Computed values

3C-SiC (F-43m), W on Si's site, charge +2, no free-carrier scattering, 1e20 defects/cm³ by HSE06 (partly with r2SCAN force constants) + T-matrix and Boltzmann transport (remark: the same calculation in r2SCAN missed its lab check on dopants that give free carriers; the defect's scattering is probably a little low; from a small supercell, whose images affect the defect strongly) -> lattice thermal conductivity at 300 K (free paths limited by boundaries to 20 nm) 29.3 W/(m K), lattice thermal conductivity at 300 K (free paths limited by boundaries to 100 nm) 59.8 W/(m K), lattice thermal conductivity at 300 K (free paths limited by boundaries to 1000 nm) 87.3 W/(m K)
cubic diamond (C), interstitial B atom, charge +1, no free-carrier scattering, 1e20 defects/cm³ by PBEsol (partly with r2SCAN force constants) + T-matrix and Boltzmann transport (remark: the same calculation in r2SCAN missed its lab check on dopants that give free carriers; from a small supercell, whose images affect the defect strongly) -> lattice thermal conductivity at 300 K (with only the defect's force-constant change, as if it had no mass) 574 W/(m K)
zinc indium gallium oxide ZnInGaO4 (R3m), In-site As, ordered model, charge +2, no free-carrier scattering, averaged over directions by PBEsol (partly with r2SCAN force constants) + T-matrix and Boltzmann transport (remark: the same calculation in r2SCAN missed its lab check on dopants that give free carriers; the defect's scattering is probably a little low; the real, disordered material conducts heat much less well) -> lattice thermal conductivity at 300 K (1e17 defects/cm³) 23.2 W/(m K), lattice thermal conductivity at 300 K (1e18 defects/cm³) 23.2 W/(m K), lattice thermal conductivity at 300 K (1e19 defects/cm³) 22.8 W/(m K), lattice thermal conductivity at 300 K (1e20 defects/cm³) 20.1 W/(m K), lattice thermal conductivity at 300 K (1e21 defects/cm³) 12.7 W/(m K)
aluminum nitride AlN, Al-site Ge, charge +1, no free-carrier scattering, 1e20 defects/cm³, averaged over directions by HSE06 (partly with r2SCAN force constants) + T-matrix and Boltzmann transport (remark: the same calculation in r2SCAN missed its lab check on dopants that give free carriers; the defect's scattering is probably a little low) -> lattice thermal conductivity at 300 K (with only the defect's force-constant change) 321 W/(m K)
β-Ga2O3 (C2/m), vacancy on Ga's site, tetrahedral Ga site, charge -3, no free-carrier scattering, 1e20 defects/cm³, axes b < c < a by r2SCAN + T-matrix and Boltzmann transport (remark: this method missed its lab check on dopants that give free carriers; the defect's scattering is probably a little low; the change in the bonds probably reaches beyond the atoms calculated; a lower structure may have been missed; this charge state may not be the stable one) -> lattice thermal conductivity at 300 K (along a) 10.9 W/(m K), lattice thermal conductivity at 300 K (along b) 16.1 W/(m K), lattice thermal conductivity at 300 K (perpendicular to a and b) 13.5 W/(m K)